First-principles data

DFT-r2SCAN run on ScCo2B2C (I4/mmm, #139) finished: mean atomic volume = 9.9 A^3/atom